Calculated properties

| formula | space group | system | method | remark | substitutional energy [eV] |
|---|---|---|---|---|---|
| InBi$_3$Te$_6$ | Cm, no. 8 | substitutional Sb impurity at the Bi site (Sb$_{Bi}$) (site 3 of 3), on 1 of 9 sublattice sites | HSE06+D3(BJ) | doubtful: it includes the strain energy of another functional's geometry | 0.34 |
| nine-layer rhombohedral RuBaO$_3$ | - | substitutional Na impurity at the Ba site (Na$_{Ba}$) (site 2 of 2), on 1 of 6 sublattice sites | DFT-PBEsol | - | 3.35 |
| Ge$_3$Si$_3$C$_4$ | Imm2, no. 44 | substitutional Ga impurity at the Ge site (Ga$_{Ge}$) (site 1 of 3), on 1 of 15 sublattice sites | DFT (r2SCAN) | - | -1.12 |
| RhTi$_2$ | I4/mmm, no. 139 | substitutional Lu impurity at the Rh site (Lu$_{Rh}$), on 1 of 9 sublattice sites | DFT (r2SCAN) | - | 3.92 |
| Al$_7$Ag$_2$La$_2$Sr | C2/m, no. 12 | substitutional Cd impurity at the Ag site (Cd$_{Ag}$), on 1 of 6 sublattice sites | r2SCAN+SOC | doubtful: it includes the strain energy of another functional's geometry | 0.21 |
| Y2TaPt4Ge3 | C222 | In substituting for Ge (5-fold site), 1 in 9 | hybrid DFT (HSE06) | - | 1.06 |
| tetragonal spinel V$_2$ZnO$_4$ | - | substitutional Si impurity at the Zn site (Si$_{Zn}$), on 1 of 4 sublattice sites | DFT (r2SCAN) | not the ground state; doubtful | -1.54 |
| D03 AlCu$_3$ | - | substitutional Ir impurity at the Al site (Ir$_{Al}$), on 1 of 8 sublattice sites | vdW-DF3-opt1 | doubtful: it includes the strain energy of another functional's geometry | 1.22 |
| CuZr$_4$As | P4/mcc, no. 124 | substitutional Pd impurity at the Cu site (Pd$_{Cu}$), on 1 of 4 sublattice sites | DFT (r2SCAN) | - | -1.05 |
| HfBa$_2$Te$_4$ | P2$_1$/m, no. 11 | substitutional vanadium impurity at the Hf site, on 1 of 4 sublattice sites | r2SCAN+rVV10 | - | 1.67 |
| wurtzite GaAs | - | substitutional Pd impurity at the Ga site (Pd$_{Ga}$), on 1 of 18 sublattice sites | hybrid DFT (HSE06) | doubtful: it includes the strain energy of another functional's geometry | 2.13 |
| Al$_3$Cu$_2$ | P-3m1, no. 164 | substitutional Ge impurity at the Cu site (Ge$_{Cu}$), on 1 of 12 sublattice sites | DFT (r2SCAN) | doubtful | 2.02 |
| Rh$_3$HfGe$_2$ | P6$_3$/mmc, no. 194 | substitutional Ta impurity at the Hf site (Ta$_{Hf}$), on 1 of 6 sublattice sites | PET-OMat-S (machine-learned potential) | - | 1.44 |
| La6NbO12 | R-3 | Sr substituting for La, 1 in 12 | vdW-DF3-opt1 | doubtful: it includes the strain energy of another functional's geometry | 3.81 |
| Co2HfSi2 | I4/mmm | Nb substituting for Si, 1 in 10 | SevenNet-0 (machine-learned potential) | - | 2.57 |
| InKH | R-3m, no. 166 | substitutional Ba impurity at the K site (Ba$_{K}$), on 1 of 8 sublattice sites | hybrid DFT (HSE06) | doubtful: it includes the strain energy of another functional's geometry | -0.18 |
| AgZnPS4 | I-4 | As substituting for P, 1 in 5 | mBEEF | doubtful: it includes the strain energy of another functional's geometry | 0.94 |
| GaCd$_2$AgS$_2$Se$_2$ | Cm, no. 8 | substitutional Te impurity at the Se site (Te$_{Se}$) (next to 3 Cd and 1 Ga), on 1 of 8 sublattice sites | hybrid DFT (HSE06) | - | 0.60 |
| Ag$_2$SeO$_4$ | Fddd, no. 70 | substitutional Zn impurity at the Ag site (Zn$_{Ag}$), on 1 of 8 sublattice sites | PET-OMAD-S (machine-learned potential) | - | -1.33 |
| tetragonal CuSrO$_2$ | - | substitutional Sc impurity at the Sr site (Sc$_{Sr}$), on 1 of 8 sublattice sites | optB88-vdW | doubtful: it includes the strain energy of another functional's geometry | -1.51 |
| In2Ti2O7 | C2/m | P substituting for O (2-fold site), 1 in 21 | SevenNet-0+D3(BJ) (machine-learned potential) | - | 5.69 |
| AlIn$_2$MgSr | I-4m2, no. 119 | substitutional Cd impurity at the Mg site (Cd$_{Mg}$), on 1 of 5 sublattice sites | DFT-PBEsol | - | 0.12 |
| In3Ga2P2Sb3 | C2 | Si substituting for Ga, 1 in 6 | hybrid DFT (HSE06) | doubtful: it includes the strain energy of another functional's geometry | 1.77 |
| Ca4BiTe2Br | I4/mmm | I substituting for Te, 1 in 10 | hybrid DFT (HSE06) | doubtful: it includes the strain energy of another functional's geometry | 1.23 |
| Zn$_4$MgS$_4$Se | Imm2, no. 44 | substitutional Ga impurity at the Mg site (Ga$_{Mg}$), on 1 of 5 sublattice sites | SevenNet-l3i5 (machine-learned potential) | - | 1.65 |
| Ga$_2$PSb | P1, no. 1 | substitutional In impurity at the Ga site (In$_{Ga}$) (site 4 of 6), on 1 of 12 sublattice sites | optB88-vdW | doubtful: it includes the strain energy of another functional's geometry | 0.37 |
| MgCa$_3$O$_4$ | Pmmm, no. 47 | substitutional Au impurity at the Mg site (Au$_{Mg}$), on 1 of 4 sublattice sites | SevenNet-0 (machine-learned potential) | - | 4.92 |
| Ge$_2$Sb$_4$S$_3$Te$_5$ | Cm, no. 8 | substitutional Br impurity at the S site (Br$_{S}$) (site 1 of 3), on 1 of 9 sublattice sites | DFT (r2SCAN) | doubtful: it includes the strain energy of another functional's geometry | 0.22 |
| Co$_3$RuSi$_8$ | Fmmm, no. 69 | substitutional Au impurity at the Co site (Au$_{Co}$) (site 2 of 2), on 1 of 6 sublattice sites | DFT-PBEsol | - | 1.55 |
| Si$_4$CGe$_3$ | Pmm2, no. 25 | substitutional Sn impurity at the C site (Sn$_{C}$), on 1 of 4 sublattice sites | DFT-PBEsol | - | -0.57 |
| Ag2HgSiS4 | Pmn21 | Zn substituting for Hg, 1 in 4 | hybrid DFT (HSE06) | doubtful: it includes the strain energy of another functional's geometry | -1.27 |
| L12 Ru$_3$Nb | Pm-3m, no. 221 | substitutional Al impurity at the Nb site (Al$_{Nb}$), on 1 of 8 sublattice sites | hybrid DFT (HSE06) | - | 0.67 |